Computed values

| crystal | symmetry | functional | average volume per atom [A^3/atom] |
|---|---|---|---|
| AlWNbTi | I-4m2, No. 119 | HSE06 | 16.3 |
| AgCu3Nb6 | Amm2, No. 38 | PBEsol | 15.8 |
| In2Ca2I3Cl3 | Cm, No. 8 | vdW-DF-cx | 33.1 |
| CsInO2 | R-3m | MACE-MPA-0 (machine-learned potential) | 17.7 |